Calculated properties

With PBE0-D3(BJ), we obtain for the gas-phase reaction TaCl4(NiPr2) → TaCl4(NHiPr) + propene an imaginary frequency of the transition state (absolute value) of 387 cm^-1, a d$_{TS}$(C-H), breaking bond of 1.153 Å, a d$_{TS}$(N-C), breaking bond of 2.914 Å and a d$_{TS}$(N-H), forming bond of 2.007 Å.

With PBE0-D3(BJ), we obtain for the gas-phase reaction Mo(NEt2)4 → Mo(NHEt)(NEt2)3 + C2H4 an imaginary frequency of the transition state (absolute value) of 591 cm^-1, a d$_{TS}$(C-H), breaking bond of 1.784 Å, a d$_{TS}$(N-C), breaking bond of 1.542 Å and a d$_{TS}$(N-H), forming bond of 1.120 Å.

With PBE0-D3(BJ), we obtain for the gas-phase reaction SiH3(OH) → SiH2 + H2O an imaginary frequency of the transition state (absolute value) of 1535 cm^-1, a d$_{TS}$(Si-H), breaking bond of 1.627 Å, a d$_{TS}$(Si-O), breaking bond of 1.900 Å and a d$_{TS}$(O-H), forming bond of 1.258 Å.

With PBE0-D3(BJ), we obtain for the gas-phase reaction AlMe2(OEt) → AlMe2(OH) + C2H4 an imaginary frequency of the transition state (absolute value) of 1909 cm^-1, a d$_{TS}$(C-H), breaking bond of 1.439 Å, a d$_{TS}$(O-C), breaking bond of 1.820 Å and a d$_{TS}$(O-H), forming bond of 1.220 Å.

Calculations on the gas-phase reaction ZnCl(NHiPr) → ZnHCl + HN=CMe2 with PBE0-D3(BJ) yield an imaginary frequency of the transition state (absolute value) of 738 cm^-1, a d$_{TS}$(C-H), breaking bond of 1.649 Å, a d$_{TS}$(Zn-N), breaking bond of 1.984 Å and a d$_{TS}$(Zn-H), forming bond of 1.682 Å.

Calculations on the gas-phase reaction Rh(C5Me5)(CO)2 + H2 → RhH(CO)2 + C5Me5H with PBE0-D3(BJ) yield an imaginary frequency of the transition state (absolute value) of 1023 cm^-1, a H-H distance of the breaking bond at the TS of 1.052 Å, a d$_{TS}$(Rh-C), breaking bond of 2.841 Å, a d$_{TS}$(C-H), forming bond of 1.476 Å and a d$_{TS}$(Rh-H), forming bond of 1.681 Å.

With PBE0-D3(BJ), we obtain for the gas-phase reaction BiPh3 + NH3 → BiPh2(NH2) + C6H6 an imaginary frequency of the transition state (absolute value) of 832 cm^-1, a d$_{TS}$(N-H), breaking bond of 1.151 Å, a d$_{TS}$(Bi-C), breaking bond of 2.794 Å, a d$_{TS}$(C-H), forming bond of 1.599 Å and a d$_{TS}$(Bi-N), forming bond of 2.305 Å.

With PBE0-D3(BJ), we obtain for the gas-phase reaction B(NEt2)3 + HF → BF(NEt2)2 + HNEt2 an imaginary frequency of the transition state (absolute value) of 374 cm^-1, a d$_{TS}$(F-H), breaking bond of 1.431 Å, a d$_{TS}$(B-N), breaking bond of 1.581 Å, a d$_{TS}$(N-H), forming bond of 1.093 Å and a d$_{TS}$(B-F), forming bond of 2.117 Å.

Calculations on the gas-phase reaction Ta(tBu)Cl4 → TaHCl4 + Me2C=CH2 with PBE0-D3(BJ) yield an imaginary frequency of the transition state (absolute value) of 463 cm^-1, a d$_{TS}$(C-H), breaking bond of 1.590 Å, a d$_{TS}$(Ta-C), breaking bond of 2.638 Å and a d$_{TS}$(Ta-H), forming bond of 1.764 Å.

With ωB97M-V, we obtain for the gas-phase reaction Te(OtBu)2 + H2O → Te(OH)(OtBu) + tBuOH an imaginary frequency of the transition state (absolute value) of 325 cm^-1, a d$_{TS}$(O-H), breaking bond of 1.403 Å, a d$_{TS}$(Te-O), breaking bond of 2.152 Å, a d$_{TS}$(O-H), forming bond of 1.071 Å and a d$_{TS}$(Te-O), forming bond of 2.264 Å.

Calculations on the gas-phase reaction Al(N(CH3)2)2(EtCp) → Al(cyclo[C(CH2CH2)CHCHCHCH])(N(CH3)2) + HN(CH3)2 with PBE0-D3(BJ) (remark: a bond opens before this saddle, over an unknown barrier) yield an imaginary frequency of the transition state (magnitude) of 1449 cm^-1, a d$_{TS}$(C-H), breaking bond of 1.459 Å, a d$_{TS}$(Al-N), breaking bond of 1.92 Å and a d$_{TS}$(N-H), forming bond of 1.338 Å.

Calculations on the gas-phase reaction Sn(tBu)(NMe2)3 + NH3 → Sn(NH2)(NMe2)3 + isobutane with PBE0-D3(BJ) yield an imaginary frequency of the transition state (absolute value) of 1378 cm^-1, a d$_{TS}$(N-H), breaking bond of 1.208 Å, a d$_{TS}$(Sn-C), breaking bond of 2.836 Å, a d$_{TS}$(C-H), forming bond of 1.527 Å and a d$_{TS}$(Sn-N), forming bond of 2.192 Å.

With PBE0-D3(BJ), we obtain for the gas-phase reaction Hf(NMe2)3(StBu) → Hf(NMe2)3(SH) + Me2C=CH2 an imaginary frequency of the transition state (absolute value) of 955 cm^-1, a d$_{TS}$(C-H), breaking bond of 1.193 Å, a d$_{TS}$(S-C), breaking bond of 2.918 Å and a d$_{TS}$(S-H), forming bond of 1.986 Å.

With PBE0-D3(BJ), we obtain for the gas-phase reaction TiEt4 + NH3 → TiEt3(NH2) + C2H6 an imaginary frequency of the transition state (absolute value) of 1338 cm^-1, a d$_{TS}$(N-H), breaking bond of 1.274 Å, a d$_{TS}$(Ti-C), breaking bond of 2.373 Å, a d$_{TS}$(C-H), forming bond of 1.442 Å and a d$_{TS}$(Ti-N), forming bond of 2.094 Å.

Calculations on the gas-phase reaction Ta(NEtMe)5 → Ta(NHMe)(NEtMe)4 + C2H4 with PBE0-D3(BJ) yield an imaginary frequency of the transition state (absolute value) of 721 cm^-1, a d$_{TS}$(C-H), breaking bond of 1.718 Å, a d$_{TS}$(N-C), breaking bond of 1.546 Å and a d$_{TS}$(N-H), forming bond of 1.131 Å.

With ωB97M-V, we obtain for the gas-phase reaction Se(NMe2)2 + H2O → Se(NMe2)(OH) + HNMe2 an imaginary frequency of the transition state (absolute value) of 156 cm^-1, a d$_{TS}$(O-H), breaking bond of 2.111 Å, a d$_{TS}$(Se-N), breaking bond of 2.302 Å, a d$_{TS}$(N-H), forming bond of 1.020 Å and a d$_{TS}$(Se-O), forming bond of 2.065 Å.

Calculations on the gas-phase reaction SiH(CH3)3 → Si(CH3)2 + CH4 with PBE0-D3(BJ) yield an imaginary frequency of the transition state (magnitude) of 1212 cm^-1, a d$_{TS}$(Si-C), breaking bond of 2.23 Å, a d$_{TS}$(Si-H), breaking bond of 1.523 Å and a d$_{TS}$(C-H), forming bond of 1.485 Å.

Calculations on the gas-phase reaction TaH(OEt)4 → Ta(OEt)3 + EtOH with PBE0-D3(BJ) yield an imaginary frequency of the transition state (absolute value) of 1179 cm^-1, a d$_{TS}$(Ta-H), breaking bond of 1.903 Å, a d$_{TS}$(Ta-O), breaking bond of 2.141 Å and a d$_{TS}$(O-H), forming bond of 1.203 Å.

Calculations on the gas-phase reaction AlH2(MeCp) → AlH + MeCpH (MeCpH: 1-methylcyclopentadiene) with PBE0-D3(BJ) (remark: a bond opens before this saddle, over an unknown barrier) yield an imaginary frequency of the transition state (magnitude) of 634 cm^-1, a d$_{TS}$(Al-C), breaking bond of 2.373 Å, a d$_{TS}$(Al-H), breaking bond of 1.798 Å and a d$_{TS}$(C-H), forming bond of 1.344 Å.

With PBE0-D3(BJ), we obtain for the gas-phase reaction AsH3 + NH3 → AsH2(NH2) + H2 an imaginary frequency of the transition state (absolute value) of 994 cm^-1, a d$_{TS}$(N-H), breaking bond of 1.128 Å, a d$_{TS}$(As-H), breaking bond of 2.110 Å, a d(H-H) of the forming bond in the transition state of 1.289 Å and a d$_{TS}$(As-N), forming bond of 1.999 Å.

With PBE0-D3(BJ), we obtain for the gas-phase reaction Nb(N(CH3)2)5 → NbH(N(CH3)2)4 + CH3NCH2 an imaginary frequency of the transition state (magnitude) of 109 cm^-1, a d$_{TS}$(C-H), breaking bond of 2.041 Å, a d$_{TS}$(Nb-N), breaking bond of 2.648 Å and a d$_{TS}$(Nb-H), forming bond of 1.809 Å.

With PBE0-D3(BJ), we obtain for the gas-phase reaction TaMe5 + HF → TaMe4F + CH4 an imaginary frequency of the transition state (absolute value) of 175 cm^-1, a d$_{TS}$(F-H), breaking bond of 1.010 Å, a d$_{TS}$(Ta-C), breaking bond of 2.317 Å, a d$_{TS}$(C-H), forming bond of 1.594 Å and a d$_{TS}$(Ta-F), forming bond of 2.362 Å.

With PBE0-D3(BJ), we obtain for the gas-phase reaction BiH2(OiPr) → BiH2(OH) + propene an imaginary frequency of the transition state (absolute value) of 1270 cm^-1, a d$_{TS}$(C-H), breaking bond of 1.589 Å, a d$_{TS}$(O-C), breaking bond of 1.659 Å and a d$_{TS}$(O-H), forming bond of 1.110 Å.

With PBE0-D3(BJ), we obtain for the gas-phase reaction Zr(vinyl)(NMe2)3 → ZrH(NMe2)3 + C2H2 an imaginary frequency of the transition state (absolute value) of 338 cm^-1, a d$_{TS}$(C-H), breaking bond of 1.906 Å, a d$_{TS}$(Zr-C), breaking bond of 2.540 Å and a d$_{TS}$(Zr-H), forming bond of 1.896 Å.

With PBE0-D3(BJ), we obtain for the gas-phase reaction Sb(NMe2)3 + NH3 → Sb(NH2)(NMe2)2 + HNMe2 an imaginary frequency of the transition state (absolute value) of 1007 cm^-1, a d$_{TS}$(N-H), breaking bond of 1.386 Å, a d$_{TS}$(Sb-N), breaking bond of 2.216 Å, a d$_{TS}$(N-H), forming bond of 1.202 Å and a d$_{TS}$(Sb-N), forming bond of 2.433 Å.

Calculations on the gas-phase reaction Pb(OEt)4 → Pb(OH)(OEt)3 + C2H4 with ωB97M-V yield an imaginary frequency of the transition state (absolute value) of 1605 cm^-1, a d$_{TS}$(C-H), breaking bond of 1.527 Å, a d$_{TS}$(O-C), breaking bond of 1.723 Å and a d$_{TS}$(O-H), forming bond of 1.158 Å.

With PBE0-D3(BJ), we obtain for the gas-phase reaction SiH2(NEt2)2 → SiH2(NHEt)(NEt2) + C2H4 an imaginary frequency of the transition state (absolute value) of 738 cm^-1, a d$_{TS}$(C-H), breaking bond of 1.774 Å, a d$_{TS}$(N-C), breaking bond of 1.576 Å and a d$_{TS}$(N-H), forming bond of 1.120 Å.

Calculations on the gas-phase reaction SiMe3(NEt2) → SiHMe3 + EtN=CHMe with PBE0-D3(BJ) yield an imaginary frequency of the transition state (absolute value) of 656 cm^-1, a d$_{TS}$(C-H), breaking bond of 2.010 Å, a d$_{TS}$(Si-N), breaking bond of 1.893 Å and a d$_{TS}$(Si-H), forming bond of 1.734 Å.

Calculations on the gas-phase reaction Sn(OMe)4 + NH3 → Sn(NH2)(OMe)3 + MeOH with PBE0-D3(BJ) yield an imaginary frequency of the transition state (absolute value) of 1102 cm^-1, a d$_{TS}$(N-H), breaking bond of 1.287 Å, a d$_{TS}$(Sn-O), breaking bond of 2.188 Å, a d$_{TS}$(O-H), forming bond of 1.209 Å and a d$_{TS}$(Sn-N), forming bond of 2.136 Å.

Calculations on the gas-phase reaction SiEt4 + HF → SiEt3F + C2H6 with PBE0-D3(BJ) yield an imaginary frequency of the transition state (absolute value) of 763 cm^-1, a d$_{TS}$(F-H), breaking bond of 1.266 Å, a d$_{TS}$(Si-C), breaking bond of 2.213 Å, a d$_{TS}$(C-H), forming bond of 1.271 Å and a d$_{TS}$(Si-F), forming bond of 2.099 Å.

Calculations on the gas-phase reaction GeH4 + H2O → GeH3(OH) + H2 with PBE0-D3(BJ) yield an imaginary frequency of the transition state (absolute value) of 1365 cm^-1, a d$_{TS}$(O-H), breaking bond of 1.155 Å, a d$_{TS}$(Ge-H), breaking bond of 1.922 Å, a d(H-H) of the forming bond in the transition state of 1.088 Å and a d$_{TS}$(Ge-O), forming bond of 2.023 Å.

With PBE0-D3(BJ), we obtain for the gas-phase reaction Si(CH3)3(OH) → Si(CH2)(CH3)2 + H2O an imaginary frequency of the transition state (magnitude) of 321 cm^-1, a d$_{TS}$(C-H), breaking bond of 1.893 Å, a d$_{TS}$(Si-O), breaking bond of 1.994 Å and a d$_{TS}$(O-H), forming bond of 1.045 Å.